DFT results

Q: What does r2SCAN+rVV10 give for a C atom (in CH3N; bonded to 3 H and N) of the adsorbed product of the step NMe2* → NMe* + CH3* (earlier: NMe2 is adsorbed alone) on bare W(110) surface (coverage 0.88 per nm²) (remark: the product may have lower forms)?
A: The r(C-H) is 1.09 angstrom, the r(C-N) is 1.47 angstrom and the vertical distance above the highest heavy atom of the adsorbate-free surface is 2.8 angstrom.